NiFe (Fmmm, no. 69) (+2% [100] uniaxial strain, lateral dimensions fixed) was studied in SevenNet-0 (machine-learned potential), where its E(ε) − E(0) equals 3.164 meV per atom and its uniaxial normal stress (compression negative) equals 4.427 GPa. Within PBE, Bi4Ti3O12 (C2/m, no. 12) is found to have a shortest O nearest-neighbour distance of 1.788 angstrom and a longest O–neighbour distance in the first coordination sphere of 2.900 angstrom.